Computed values

MgAl2O4 spinel in Fd-3m, Se on O's site
functional: DD-RSH-CAM
nearest-neighbor Se-O distance (charge state +4): 1.78 Å
Δr(Se) from the lattice site, q = +4: 1.33 Å
nearest-neighbor Se-O distance (charge state +2): 1.88 Å
Δr(Se) from the lattice site, q = +2: 0.65 Å
nearest-neighbor Se-Al distance (charge state +1): 2.38 Å
Δr(Se) from the lattice site, q = +1: 0.57 Å

yttrium aluminum garnet (Al₅Y₃O₁₂), point defect Se_O
functional: r²SCAN
nearest-neighbor Se-O distance (charge state +6): 1.72 Å
Δr(Se) from the lattice site, q = +6: 1.20 Å
nearest-neighbor Se-O distance (charge state +4): 1.78 Å
Δr(Se) from the lattice site, q = +4: 1.11 Å
nearest-neighbor Se-O distance (charge state +2): 1.87 Å
Δr(Se) from the lattice site, q = +2: 0.67 Å

ZrHfO₄ in Cmmm, point defect Se_O, at the 4j Wyckoff position with 2 Hf and 1 Zr nearest neighbors at an average distance of 2.10 Å
functional: HSE06
nearest-neighbor Se-O distance (charge state +6): 1.66 Å
Δr(Se) from the lattice site, q = +6: 1.74 Å
nearest-neighbor Se-O distance (charge state +4): 1.74 Å
Δr(Se) from the lattice site, q = +4: 1.67 Å
nearest-neighbor Se-Zr distance (charge state 0): 2.50 Å
Δr(Se) from the lattice site, q = 0: 0.70 Å